Calculated properties

DD-PBE0 on HSE06 geometries gives Ni at the Mg position (NiMg) in Mg1 O1 (charge -1, spin 1/2, about D2h symmetry, nucleus: O with 5 Mg at 1.98 to 2.08 Å and 1 Ni at 2.26 Å, 2.26 Å from the atom with the most spin, mean of 2 alike) a ¹⁷O isotropic hyperfine coupling constant of -3.92 MHz, a ¹⁷O anisotropic HFCC A_aniso (A∥ = A_iso + 2A_aniso) of -1.80 MHz, an e²qQ/h for ¹⁷O of 0.00 MHz and a N↑ − N↓ in the atom's Voronoi cell of 0.002 electrons.
r²SCAN gives a Zn atom (bonded to 4 O; 2.40 Å from the defect) at interstitial H (charge +1; as a hydroxyl; nearest metals Zn at 2.4 Å, Ga at 2.4 Å, Ga at 2.6 Å, Zn at 2.6 Å and Ga at 2.8 Å) in amorphous Ga-Zn oxide (Ga:Zn = 2:1) (remark: such values missed their lab check; a learned potential made the glass; includes a lasting rearrangement of the glass) a zinc-67 quadrupolar coupling C_Q of 15.1 MHz and a quadrupole asymmetry parameter η of 0.12.
PBEsol ΔSCF on r2SCAN+rVV10 geometries gives a surface Ti atom (bonded to 5 N, and to F of the adsorbate; level with the adsorbate-free surface's top heavy atom; one of 4 alike) beside the adsorbed product of the step WF6 → WF5* + F* on bare TiN (100) substrate (θ = 0.86 nm⁻²) (remark: its lab check passed, but had no case like this; the program warned about the relaxation's electronic state; the product may have lower forms) a Ti 2p3/2 binding energy shift relative to the substrate peak of 0.14 eV.
r2SCAN+rVV10 gives a slab model of the antipolar orthorhombic Pbca HfO₂ (211) surface (free-standing, 5 cation layers) (indexed with a = 10.0 Å, b = 5.2 Å, c = 5.0 Å, 4 × (O → 2 F) per 89 Å² surface cell on each side) (remark: not checked against measurements) a specific surface energy (mean of both faces, relative to the crystal and free HF and H2O at 0 K) of 0.00 J m-2, a formation energy relative to bulk monoclinic P21/c and gas-phase HF and H₂O at 0 K of 24.1 meV per cation, an energy of the parent bulk crystal relative to the bulk monoclinic (P21/c) phase of 24.0 meV per cation, a formation energy of the F-substituted slab from the clean slab and HF with loss of H₂O, per O replaced by 2 F (negative if favourable) of -2.287 eV, an abs(E_vac(top face) − E_vac(bottom face)) of 0.00 eV and an ionization energy shift with respect to the bare film (referenced to the bulk band edge, average of both faces) of 0.77 eV.
RPBE-D3//r2SCAN+rVV10 gives Ta(NtBu)(NEt2)3 adsorbed on fluorinated β-Ga2O3(010), with 2.9 terminal F and 8.7 bridging F per nm² (non-dissociative adsorption, θ = 0.49 nm⁻²) (remark: not checked against measurements; the surface is metastable, as it has a lower form) an adsorption energy (negative if bound) of -2.30 eV.
HSE gives a Si dangling bond (backed by two C and one N) with an added S near the nitrided SiO₂/4H-SiC(112̄0) interface (d = 0.7 Å into 4H-SiC from interface 2) (remark: one site in one model) a total spin magnetic moment (q = 0) of 1 μB, a nearest-neighbor distance of the S atom, to Si, charge state 0 of 2.076 Å, an IAO charge of the S atom, charge state 0 of -0.17 e and a maximum on-site spin moment from Hirshfeld partitioning, on S, charge state 0 of 0.74 μB.
binary-encounter-Bethe (BEB) theory on G0W0 levels//ωB97X-D3(BJ) predicts that gaseous Rh(PF3)3 (name: tris(trifluorophosphine)rhodium) (remark: not checked against measurements) has a total ionisation cross section σ_ion for 10 eV electrons of 0.298 Å², a total ionisation cross section σ_ion for 12 eV electrons of 1.10 Å², a total ionisation cross section σ_ion for 15 eV electrons of 2.44 Å², a total ionisation cross section σ_ion for 20 eV electrons of 5.70 Å², a total ionisation cross section σ_ion for 30 eV electrons of 12.8 Å² and a total ionisation cross section σ_ion for 50 eV electrons of 20.0 Å².
PBEsol ΔSCF on HSE06 geometries gives an O atom (bonded to 2 Si at 1.61 to 1.64 Å with an angle of 149°; 2.4 Å from the defect's centre; 0.4 Å into the amorphous SiO2 from the interface) at interstitial H (charge +1; 0.6 Å into the Si from the interface) in a stack of SiO₂/Si(110) (remark: atoms' shifts narrowly missed their lab check; one small model of the interface) an O 1s BE shift (reference: mean peak position inside the amorphous SiO₂, defect absent) of -0.28 eV, an initial-state contribution to the O 1s core-level shift relative to the mean line position inside defect-free amorphous SiO₂ of 0.79 eV and a final-state contribution to the O 1s core-level shift relative to the mean line inside defect-free amorphous SiO₂ of -1.07 eV.
r²SCAN predicts that the F-Si pair (Fᵢ–Si(Ga)) in Ga1 N1 (charge 0, Cs symmetry, local vibrational mode: the 5th highest of 10 found about its light atoms, mostly of atoms other than the defect's Si and F) (remark: further local modes may be missing; may lie within the host's longitudinal optical band) has a mode kinetic energy fraction on N at 2.34 Å from the defect's F of 0.23, a fractional contribution to the mode's kinetic energy from the larger contributor of 2 nitrogen atoms 1.83 Å from the defect's silicon of 0.19, a mode kinetic energy fraction on N at 2.33 Å from the defect's F of 0.16, a proportion of the vibrational mode's kinetic energy carried by an N neighbour 1.83 Å away from the Si of the defect (lesser share of 2 such neighbours) of 0.08 and a fractional contribution of the defect's silicon atom to the kinetic energy of the mode of 0.07.
harmonic transition-state theory on RPBE//rev-vdW-DF2 gives the reaction CH3C(CH)OH* → CH3C(C)OH* + H* on Ir(100) a log10 of the forward rate constant in s⁻¹ at 200 °C of 7.7, a log10 of the forward rate constant in s⁻¹ at 300 °C of 8.8, a log10 of the forward rate constant in s⁻¹ at 400 °C of 9.5 and a lg(k_rev/s⁻¹) at 300 °C, site-normalised, unit coverages of -0.3.
r2SCAN+rVV10 gives H-terminated 4H-SiC(0001) (one H per top Si) with 1.0 H per nm² replaced by Cl (surface area of 0.98 nm² per cell) (remark: on the hexagonally stacked one of this polytype's two terraces) a mean QTAIM (Bader) atomic charge of added Cl bonded to 1 Si of -0.79 e and an average Cl-Si distance for added Cl with 1 bonded Si neighbors of 2.073 Å.
LDA gives polar orthorhombic HfO₂ (space group 29) with cation-site Ca at 6.25% and compensating O vacancies on 3.12% of the O sublattice (-2% biaxially strained (111) film, disorder represented by a single Hf₃₀Ca₂O₆₂ SQS, concerted polarization flip, polar and spacer layers exchanging roles) (remark: the same calculation in r2SCAN+rVV10 missed its lab check; real films switch at far lower fields) a theoretical intrinsic coercivity from the steepest slope of the polarization-reversal path, forward of 11.1 MV/cm and an intrinsic coercive field from the maximum slope of the switching path, backward of 6.0 MV/cm.
ωB97M-V/SMD//B3LYP-D4 predicts that scission of the silicon–oxygen bond of Si(OH)₃-OC(O)CH₃, a cluster model of deposited SiO₂, by H₃PO₄ in water (microsolvated by 3 extra waters, 1 mol/L etchant, associative route) (remark: this method missed its lab check) has an electronic energy ΔE of the prereaction complex referenced to the free reactants of -59.8 kJ/mol, a ΔE_elec of TS1 (Si-O formation) vs. separated reactants of -38.6 kJ/mol, an adduct-intermediate electronic energy measured from the reactants at infinite separation of -47.8 kJ/mol, a ΔEel(TS2, Si–O cleavage + 2 H transfers) vs. separated reactants of -36.4 kJ/mol and an electronic energy ΔE of the product complex referenced to the free reactants of -79.5 kJ/mol.
ωB97M-V/SMD//B3LYP-D4 with 12 explicit outer waters predicts that the [Sn(C₂H₄NO₂)(OH)₅]²⁻ anion in water (octahedral, singlet, ligand bound by 1 amine N; ligand, in any protonation state: glycinate) has a net intrinsic atomic orbital charge of the outer-sphere water molecules of -0.85 e.
r2SCAN+rVV10 gives zinc blende Zn0.67Mg0.33O with Zr on 2.08% of the cation sites and compensating vacancies on 2.08% of the cation sites (stress-free, one quasi-random Zn30Mg16ZrO48 cell) (remark: not checked against measurements) an energy relative to the wurtzite phase of 43.2 meV per formula unit.
r²SCAN predicts that Cr at the La position (CrLa) in A-type La₂O₃ (N↑ − N↓ equivalent to 5 μB at q = -2 and 4 μB at q = -3) (remark: one charge is never the lowest (negative U); the spin is unsure; it has rearranged away from the named sites; the host also self-traps holes; such energies were too low in their lab check) has a vertical emission energy for recombination of a valence band hole with the defect in charge state -3 of 3.09 eV.
PBEsol ΔSCF on r2SCAN+rVV10 geometries gives a C atom (in CH3; bonded to 3 H, and to Si of the surface) of reacted ZnMe2 (split into CH3ClZn (with Cl from the slab, with no bond to the surface) and CH3 (on Si)) on chlorine-passivated Si(100)-2×1 surface with a single Cl on every dimer atom (θ = 0.85 nm⁻²) (remark: its lab check passed, but had no case like this; other products may be lower) a C 1s core-level binding energy (CLBE, from the surface's pre-adsorption vacuum level, aligned to one measured peak) of 289.20 eV.
CCSD(T)//ωB97X-D3(BJ) predicts that the vapor-phase conversion of MoHF₅ and SiH₄ into MoH₂F₄ and SiH₃F by exchange of ligands (remark: not checked against measurements; a species has a lower, rearranged form) has an enthalpy change of the reaction at 298 K of -81.8 kJ/mol.
HSE predicts that a Ga vacancy near the interface between SiO₂ and GaN(11̄00) (3.4 Å from interface 2 on the GaN side, site with 4 N neighbors) (remark: one site in one model; the defect moves or rebonds away from this site; this method missed its lab check) has an isotropic N-14 hyperfine coupling constant of the atom with the largest spin density, charge state +4 of 34.2 MHz.
ωB97M-V/C-PCM//B3LYP-D4 gives the aqueous oxidation of the Si-B bond of SiH2(OH)-BH3⁻ (a cluster model of boron-doped silicon) by H2O2 with HCl (3 further explicit waters, etchant at 1 mol/L, its parts already together, one-step oxidation) (remark: this method missed its lab check; another of the molecules may react from a side branch more easily; a lower path may exist) a Gibbs energy of activation at 25 °C taken as the largest increase from the reactants or any preceding minimum on or off the reaction path of 125.6 kJ/mol and a log10 k (Eyring, per bond, k in s⁻¹, 25 °C, 1 M preassociated etchant) of -9.2.
r²SCAN gives Mn-doped SiGe (F-43m, 6.25% of Si sites substituted, 1.5×10²¹ cm⁻³) (ordered alloy, neutral dopants in a periodic supercell, undoped r2SCAN lattice parameters, without SOC) (remark: not checked against measurements; its carriers are neither clearly free nor bound) an energy separation of the L valley from the lowest conduction band minimum in the undoped crystal of 0.421 eV.
PW6B95-D3(BJ)//ωB97X-D3(BJ) gives the vapor-phase conversion of Pt(CH₂CHCH₂)₂ and Si₂H₆ into PtH(CH₂CHCH₂) and CH₂CHCH₂SiH₂SiH₃ by exchange of ligands (remark: not checked against measurements; a lower saddle may exist) a TS enthalpy at 298 K relative to separated reactants (singlet pathway, step 2 of 2) of 53.1 kJ/mol.
r2SCAN+rVV10 + harmonic transition-state theory on rescaled rev-vdW-DF2 geometries and vibrations predicts that inward diffusion of O at the stepped Rh(211) surface (the most weakly bound atom of an adsorbed layer of 5.6 O atoms/nm² (4 per cell), with the others left on the surface, from its most stable site on the surface to that up to 2.15 Å deep) (remark: not checked against measurements; the slab may have a lower magnetic state) has a decimal logarithm of the rate constant k in reciprocal seconds at 200 °C of -13.6, a decimal logarithm of the rate constant k in reciprocal seconds at 300 °C of -9.0 and a decimal logarithm of the rate constant k in reciprocal seconds at 400 °C of -5.8.
PBE0-D3(BJ)/SMD//B3LYP-D4 gives the aqueous cleavage of the Zr-O bond of Zr(OSiH3)2(OH)-OSiH3 (a cluster model of a silicate of Zr) by acid hydrolysis with H3O⁺ (3 further explicit waters, etchant at 1 mol/L, hydrolysis) (remark: this method missed its lab check; the change with temperature is unreliable; the metal has fewer neighbors than in many solids, so may react far more easily than its film; the metal may hold too few waters; ωB97M-V's barriers on metals are below measured ones; forms with a further bridge, which can be much lower, were left out) a log10 of the pseudo-first-order Eyring rate constant per bond in s⁻¹ at 80 °C and 1 mol/L etchant of 5.0 and a log10 of the pseudo-first-order Eyring rate constant per bond in s⁻¹ at 160 °C and 1 mol/L etchant of 6.6.